Computed values

* low-density a-InGaZnO4 model with ρ = 5.53 g·cm⁻³, O atom (bonded to 2 In and 1 Ga; 1.94 Å from the defect) at interstitial H (charge -1; as a hydroxyl; nearest metals In at 2.6 Å, In at 2.7 Å, In at 2.9 Å, Ga at 3.1 Å and In at 3.3 Å): HSE06 on r2SCAN geometries (remark: such values missed their lab check; a learned potential made the glass; metals trap two of the electrons, and in HSE06 such forms are almost never as stable as charge +1) C_Q(¹⁷O) 4.30 MHz